Simulation summary

crystal & symmetry & system & functional & remark & ballistic conductance (Fermi level shifted by -0.2 eV) [G₀] & ballistic conductance (Fermi level shifted by -0.1 eV) [G₀] & ballistic conductance (Fermi level shifted by +0.1 eV) [G₀] & ballistic conductance (Fermi level shifted by +0.2 eV) [G₀] \\
\hline
OsAl & Pm-3m & free-standing 1.17 nm diameter [100] nanowire, 24 atoms per repeat, as Al12Os12, 300 K, current along the wire & r²SCAN & not checked against measurements; magnetic here, unlike the bulk, perhaps spuriously; functionals differ widely on its moments & 13.5 & 12.0 & 12.0 & 11.4 \\